First-principles data

Compound, System, Theory, Remark, CN_eff(Ti), Maximum displacement d_max of Ti from its ideal site [angstrom], Average length of the bonds to yttrium [angstrom], Minimum bond length around Y [angstrom], CN_eff(Y), Maximum displacement d_max of Y from its ideal site [angstrom]
perovskite SrTiO3 with 1 Y for Ti and 1 Nb for Ti in 4 formula units, "lowest arrangement found, stress-free, space group P1", r2SCAN+rVV10, not checked against measurements, 5.1, 0.20, 2.203, 2.187, 6, 0.06